DFT results

1. PdCuAl2 (P4/mmm): r2SCAN interband contribution to ε2 at 0.5 eV 26, interband contribution to ε2 at 0.75 eV 17, interband contribution to ε2 at 1 eV 8.5, interband contribution to ε2 at 1.25 eV 3.9, interband contribution to ε2 at 1.5 eV 5.4, interband contribution to ε2 at 2 eV 19
2. zirconium iridium silicide ZrIrSi2 (Cmcm): r2SCAN B0 176 GPa
3. iron ruthenium phosphide FeRuP (P4/nmm): r2SCAN density of states at the Fermi energy 0.30 per eV per atom
4. intermetallic CaIn2Ga4 (Cmcm): r2SCAN volume per atom 22.3 Å³ per atom
5. cesium thallium calcium chloride Cs2Tl2CaCl6 (C2/m): r²SCAN+rVV10 electron effective mass m* 0.99 m0
6. barium strontium lead bromide BaSr2PbBr8 (Pmmm): r²SCAN+rVV10 conduction-band density-of-states effective mass 1.8 m0, effective density of states in the conduction band at 300 K 6.3e+19 cm^-3, spacing of the two lowest CBs 0.19 eV, mh 1.0 m0, density of states effective mass of holes 3.3 m0, hole effective density of states (Nv) at 300 K 1.5e+20 cm^-3
7. strontium bismuth gold selenide SrBiAuSe3 (P21/m): r²SCAN+rVV10 density of states at the Fermi energy 0.082 per eV per atom
8. intermetallic Ba2AgZn4In3 (P-4m2): r2SCAN ωp 4.11 eV, root-mean-square Fermi velocity 6.50 ×10⁵ m/s, ρ0 × λ 19.9 ×10⁻¹⁶ Ω m², ωp,min 3.09 eV, maximum plasma frequency 4.53 eV, resistivity–mean free path product along the best axis 16.4 ×10⁻¹⁶ Ω m²